First-principles data

* α-In2Se3-type monolayer of AlInS3 (S-Al-S-In-S from the bottom), AbBaC polar variant clamped to the reference lattice, the reference being the polar form with tetrahedral metal at the bottom: r2SCAN+rVV10 (remark: not checked against measurements) ΔE relative to the polar phase -5.44 meV per 5-atom cell
* α-cristobalite SiO2(101) with 4.9 single silanols per nm², reaction O-H* + Ta(OMe)5 → O-Ta(OMe)4* + MeOH (first ligand exchange), 1.63 nm² cell: HSE06-D3(BJ)//r2SCAN+rVV10 vacuum-referenced LUMO level of the slab after the step and desorption of any gaseous product -1.25 eV
* clean (100) surface of silicon with p(2×2) ordering of buckled dimers, C atom (bonded to H and 2 C) of intact adsorbed Pt(MeCp)Me3, surface coverage 0.85 nm⁻²: r2SCAN ΔSCF on r2SCAN+rVV10 geometries (remark: its lab check passed, but had no case like this; partly dissociated, with a bond stretched by over 18%; at best metastable, as a reacted form is lower) binding energy Eb of the carbon 1s level with respect to the vacuum level of the surface without adsorbates (calibrated to one measured line) 288.98 eV
* clean Rh(111), Si atom (bonded to 3 Rh of the surface) of intact adsorbed SiH2, surface coverage 1.01 nm⁻²: r2SCAN+rVV10 (remark: partly dissociated, with a bond stretched by over 18%; at best metastable, as a reacted form is lower) shortest Si–Rh bond length to the surface 2.28 angstrom, largest Si(adsorbate)–Rh(surface) bond distance 2.38 angstrom, vertical distance above the highest heavy atom of the adsorbate-free surface 1.8 angstrom